Computed values

AuCuY2 [#38] | DFT-r2SCAN | 400–700 nm absorption cross section per volume of a sphere in water in the small-particle limit 30 μm²/μm³ | 700–1350 nm absorption cross section per volume of a sphere in water in the small-particle limit 5.6 μm²/μm³